Calculated properties

| Compound | System | Method | Remark | Adsorption energy of the intact molecule, negative when bound [eV] |
|---|---|---|---|---|
| methylated amorphous SiO2 with 2.8 Si-CH3/nm² and 1.4 OH/nm² (model of SiOCH) | bis(2,4-dimethylpentadienyl)ruthenium adsorbed on a full inhibitor layer of (dimethylamino)trimethylsilane (bound by SiMe3(NMe2) + H* → SiC3H9* + C2H7N; 0.7 per nm²), supercell area of 1.45 nm² | HSE06-D3(BJ)//r2SCAN+rVV10 | not checked against measurements; one patch of a glass that a learned potential made; the slab may have a lower form | -0.75 |